1. C13H22O (P21, monoclinic): r2SCAN+rVV10 mean Bader charge (C) 0.08 e, mean Bader charge (H) 0.01 e, mean Bader charge (O) -1.23 e
2. CoPd2Pt (P4mm, tetragonal): r2SCAN meta-GGA site moments (Co) 2.27 μB, site moments (Pt) 0.36 μB
3. Zr6Ge2Si (P-62m, hexagonal): r2SCAN meta-GGA colour CIELAB (L*) 78, colour CIELAB (a*) 3, colour CIELAB (b*) 17, colour CIELAB (C*) 17
4. Sr2YCu4O8 (Cmmm): r2SCAN meta-GGA formation energy -1.91 eV/atom
5. Sc2GaVO6 (R3): r2SCAN+U volume 10.7 Å³/atom
6. CsBiF4 (Cmcm): r2SCAN meta-GGA volume 23.8 Å³/atom
7. SrTi8S16 (P-3m1, trigonal): r2SCAN+rVV10 absorption of a small sphere in water (400 to 700 nm) 16 μm²/μm³, absorption of a small sphere in water (700 to 1350 nm) 3.9 μm²/μm³
8. Cs2Mg2BiSb (P4mm, tetragonal): r2SCAN+rVV10 electrons per atom (filled shells, Cs 5p) 6.0, band centre from the valence band top (filled shells, Cs 5p) -9.64 eV, electrons per atom (filled shells, Bi 6s) 1.8, band centre from the valence band top (filled shells, Bi 6s) -10.02 eV, electrons per atom (filled shells, Bi 6p) 4.8, band centre from the valence band top (filled shells, Bi 6p) -1.37 eV
9. Cu2ZnTiS4 (I-42m): HSE06 hybrid DFT calculated least direct gap 1.87 eV, calculated band gap with spin-orbit coupling 1.63 eV
10. K4BiPu3Se8 (R-3m): r2SCAN+rVV10 other spins edge below the valence band top 1.14 eV, other spins edge above the conduction band bottom 0.67 eV
11. CaLaCuAu (F-43m, cubic): r2SCAN meta-GGA mean Bader charge (Ca) 1.34 e, mean Bader charge (La) 1.37 e, mean Bader charge (Cu) -1.05 e, mean Bader charge (Au) -1.65 e
12. CaNiPtO4 (Imma, orthorhombic): HSE06 hybrid DFT calculated band gap 2.62 eV